[MACE-MPA-0 (machine-learned potential)] MnPt7 in Fm-3m (remark: not the ground state): atomic volume = 15.5 Å³ per atom
[PET-MAD-S 1.6+D3(BJ) (machine-learned potential)] CsSnGaF6 in P1, under uniaxial strain of -1.2% in the [001] direction: atomic volume = 17.5 Å³ per atom
[PET-OMAD-S (machine-learned potential)] Ga2AlN3 in I-4m2, pressure: 5 GPa: atomic volume = 10.8 Å³ per atom
[DFT (r2SCAN)] Fe3Pb in P63/mmc: atomic volume = 15.3 Å³ per atom